Computed values

HgZnS2 (space group Pmn21); MS1; hole eff. mass (directional harmonic avg.) 0.289 mₑ
Na3LiTi4Ir4Sn4 (space group P-43m); SCAN+rVV10; hole eff. mass (directional harmonic avg.) 0.694 mₑ; median of the optical transition energies 3.143 eV